1. wurtzite GaN, F–F complex (F_N–F_N), charge +1, spin 1/2, about C1 symmetry, nucleus: Ga with 3 N at 1.95 to 1.99 Å, with the most spin: HSE06 hybrid DFT (remark: this charge is never the stable one) ⁶⁹Ga nuclear quadrupole coupling eQV_zz/h 23.4 MHz, electric field gradient asymmetry parameter 0.74, local spin population from Voronoi analysis 0.223 electrons, integrated s spin density inside the atomic PAW sphere 0.057 electrons, l = 1 component of the spin population in the atom's PAW sphere 0.077 electrons, atomic d spin population ρ_d (PAW sphere) 0.005 electrons